Simulation summary

molybdenum phosphide [P-6m2], freestanding nanowire (growth direction [2-1-10], diameter 0.58 nm), 6 atoms per unit cell, composition Mo3P3, T = 300 K, transport along the wire axis
functional: DFT (r2SCAN)
remark: not checked against measurements; magnetic here, unlike the bulk, perhaps spuriously; functionals differ widely on its moments; its moments gain little, and may vanish with more k-points; another spin state competes
ballistic conductance: 3.11 G₀
ballistic conductance per cross-sectional area: 0.902 ×10¹⁵ S/m²
ratio to the bulk's ballistic conductance per area: 1.51
ratio to the bulk's conductivity (at the same constant relaxation time): 1.17
share of the ballistic conductance in the majority spin channel: 53 %

AlPt [P2_13], freestanding nanowire (growth direction [111], diameter 1.46 nm), 98 atoms per unit cell, composition Al49Pt49, T = 300 K, transport along the wire axis
functional: RPBE on rescaled r²SCAN geometries
remark: not checked against measurements; the k-mesh may miscount a channel
ballistic conductance: 6.82 G₀
ballistic conductance per cross-sectional area: 0.306 ×10¹⁵ S/m²
ratio to the bulk's ballistic conductance per area: 1.31
ratio to the bulk's conductivity (at the same constant relaxation time): 0.729

aluminum [Fm-3m], freestanding nanowire (growth direction [110], diameter 1.47 nm), 30-atom repeat unit, axial transport at 300 K
functional: RPBE on rescaled r²SCAN geometries
remark: not checked against measurements
ballistic conductance (Fermi level shifted by -0.2 eV): 34.0 G₀
ballistic conductance (Fermi level shifted by -0.1 eV): 26.7 G₀
ballistic conductance (Fermi level shifted by +0.1 eV): 23.6 G₀
ballistic conductance (Fermi level shifted by +0.2 eV): 26.8 G₀

rhodium aluminide [Pm-3m], freestanding nanowire (growth direction [100], diameter 1.16 nm), 24 atoms per unit cell, composition Al12Rh12, T = 300 K, transport along the wire axis
functional: DFT (r2SCAN)
remark: not checked against measurements
ballistic conductance: 10.5 G₀
ballistic conductance per cross-sectional area: 0.763 ×10¹⁵ S/m²
ratio to the bulk's ballistic conductance per area: 1.63
ratio to the bulk's conductivity (at the same constant relaxation time): 1.25

nickel monoaluminide [Pm-3m], freestanding nanowire (growth direction [111], diameter 1.07 nm), 38 atoms per unit cell, composition Al19Ni19, T = 300 K, transport along the wire axis
functional: PBEsol on rescaled r²SCAN geometries
remark: not checked against measurements
ballistic conductance (Fermi level shifted by -0.2 eV): 9.12 G₀
ballistic conductance (Fermi level shifted by -0.1 eV): 11.3 G₀
ballistic conductance (Fermi level shifted by +0.1 eV): 9.30 G₀
ballistic conductance (Fermi level shifted by +0.2 eV): 11.9 G₀

molybdenum disilicide [I4/mmm], freestanding nanowire (growth direction [001], diameter 0.63 nm), 18 atoms per unit cell, composition Mo6Si12, T = 300 K, transport along the wire axis
functional: PBEsol on rescaled r²SCAN geometries
remark: not checked against measurements
ballistic conductance: 4.56 G₀
ballistic conductance per cross-sectional area: 1.15 ×10¹⁵ S/m²
ratio to the bulk's ballistic conductance per area: 8.20
ratio to the bulk's conductivity (at the same constant relaxation time): 5.73

tungsten carbide [P-6m2], freestanding nanowire (growth direction [0001], diameter 0.61 nm), 8 atoms per unit cell, composition W4C4, T = 300 K, transport along the wire axis
functional: DFT (r2SCAN)
remark: not checked against measurements; partly reconstructed from the ideal cut; magnetic here, unlike the bulk, perhaps spuriously; functionals differ widely on its moments
ballistic conductance (Fermi level shifted by -0.2 eV): 3.25 G₀
ballistic conductance (Fermi level shifted by -0.1 eV): 3.49 G₀
ballistic conductance (Fermi level shifted by +0.1 eV): 3.69 G₀
ballistic conductance (Fermi level shifted by +0.2 eV): 4.34 G₀

nickel disilicide [Fm-3m], freestanding nanowire (growth direction [110], diameter 0.47 nm), 5 atoms per unit cell, composition Ni2Si3, T = 300 K, transport along the wire axis
functional: RPBE on rescaled r²SCAN geometries
remark: not checked against measurements; its moments gain little, and may vanish with more k-points
ballistic conductance: 2.59 G₀
ballistic conductance per cross-sectional area: 1.14 ×10¹⁵ S/m²
ratio to the bulk's ballistic conductance per area: 1.91
ratio to the bulk's conductivity (at the same constant relaxation time): 1.36
share of the ballistic conductance in the majority spin channel: 26 %

cobalt aluminide [Pm-3m], freestanding nanowire (growth direction [111], diameter 0.84 nm), 24 atoms per unit cell, composition Al12Co12, T = 300 K, transport along the wire axis
functional: RPBE on rescaled PBEsol geometries
remark: not checked against measurements
ballistic conductance: 5.54 G₀
ballistic conductance per cross-sectional area: 0.752 ×10¹⁵ S/m²
ratio to the bulk's ballistic conductance per area: 1.78
ratio to the bulk's conductivity (at the same constant relaxation time): 1.11
share of the ballistic conductance in the majority spin channel: 40 %

niobium phosphide [I4_1md], freestanding nanowire (growth direction [100], diameter 0.78 nm), 10 atoms per unit cell, composition Nb5P5, T = 300 K, transport along the wire axis
functional: PBEsol on rescaled r²SCAN geometries
remark: not checked against measurements
ballistic conductance (Fermi level shifted by -0.2 eV): 4.46 G₀
ballistic conductance (Fermi level shifted by -0.1 eV): 2.72 G₀
ballistic conductance (Fermi level shifted by +0.1 eV): 3.98 G₀
ballistic conductance (Fermi level shifted by +0.2 eV): 3.99 G₀

AlIr [Pm-3m], freestanding nanowire (growth direction [100], diameter 0.59 nm), 6 atoms per unit cell, composition Al3Ir3, T = 300 K, transport along the wire axis
functional: DFT (r2SCAN)
remark: not checked against measurements; magnetic here, unlike the bulk, perhaps spuriously; functionals differ widely on its moments; its moments gain little, and may vanish with more k-points; a lower magnetic state may have been missed
ballistic conductance (Fermi level shifted by -0.2 eV): 4.56 G₀
ballistic conductance (Fermi level shifted by -0.1 eV): 4.09 G₀
ballistic conductance (Fermi level shifted by +0.1 eV): 3.93 G₀
ballistic conductance (Fermi level shifted by +0.2 eV): 3.38 G₀

molybdenum [Im-3m], freestanding nanowire (growth direction [100], diameter 0.75 nm), 9-atom repeat unit, axial transport at 300 K
functional: RPBE on rescaled r²SCAN geometries
remark: not checked against measurements; functionals differ widely on its moments
ballistic conductance: 14.0 G₀
ballistic conductance per cross-sectional area: 2.39 ×10¹⁵ S/m²
ratio to the bulk's ballistic conductance per area: 1.92
ratio to the bulk's conductivity (at the same constant relaxation time): 1.36

titanium nitride [Fm-3m], freestanding nanowire (growth direction [110], diameter 0.98 nm), 24 atoms per unit cell, composition Ti12N12, T = 300 K, transport along the wire axis
functional: PBEsol on rescaled r²SCAN geometries
remark: not checked against measurements; a lower magnetic state may have been missed; very sensitive to the Fermi level
ballistic conductance (Fermi level shifted by -0.2 eV): 3.82 G₀
ballistic conductance (Fermi level shifted by -0.1 eV): 5.87 G₀
ballistic conductance (Fermi level shifted by +0.1 eV): 4.62 G₀
ballistic conductance (Fermi level shifted by +0.2 eV): 5.17 G₀

tungsten [Im-3m], freestanding nanowire (growth direction [110], diameter 0.6 nm), 8-atom repeat unit, axial transport at 300 K
functional: PBEsol on rescaled r²SCAN geometries
remark: not checked against measurements
ballistic conductance (Fermi level shifted by -0.2 eV): 4.33 G₀
ballistic conductance (Fermi level shifted by -0.1 eV): 5.12 G₀
ballistic conductance (Fermi level shifted by +0.1 eV): 3.18 G₀
ballistic conductance (Fermi level shifted by +0.2 eV): 2.25 G₀

niobium [Im-3m], freestanding nanowire (growth direction [111], diameter 1.73 nm), 37-atom repeat unit, axial transport at 300 K
functional: RPBE on rescaled r²SCAN geometries
remark: not checked against measurements; functionals differ widely on its moments; its moments gain little, and may vanish with more k-points; the k-mesh may miscount a channel
ballistic conductance: 25.8 G₀
ballistic conductance per cross-sectional area: 0.839 ×10¹⁵ S/m²
ratio to the bulk's ballistic conductance per area: 0.457
ratio to the bulk's conductivity (at the same constant relaxation time): 0.268

Au [Fm-3m], free-standing 0.87 nm diameter [100] nanowire, 14 atoms per repeat, 300 K, current along the wire
functional: RPBE on rescaled r²SCAN geometries
remark: not checked against measurements; partly reconstructed from the ideal cut
ballistic conductance: 7.92 G₀
ballistic conductance per cross-sectional area: 0.995 ×10¹⁵ S/m²
ratio to the bulk's ballistic conductance per area: 1.19
ratio to the bulk's conductivity (at the same constant relaxation time): 0.984